{"formula": "low-density amorphous InGaZnO4 (4.75 g/cm³)", "case": "O atom (bonded to 1 In, 1 Ga and 1 Zn at 1.83 to 2.09 Å), defect-free, quenched sample 8", "xc": "r2SCAN", "remark": "such values missed their lab check; a learned potential made the glass", "¹⁷O NMR quadrupolar coupling parameter C_Q [MHz]": -3.32, "quadrupole asymmetry parameter η": 0.83}